Sc2MgTiN [P4/mmm]; r²SCAN; Sc-3d N(E_F) per eV per Sc atom: 0.66; Ti-3d N(E_F) per eV per Ti atom: 1.34; N-2p N(E_F) per eV per N atom: 0.034
monoclinic Hf1 Mg1 N4 Zr2 [P2/m]; r²SCAN; shortest Hf–N distance: 2.24 Å; shortest Mg–N distance: 2.24 Å; shortest Zr–N distance: 2.26 Å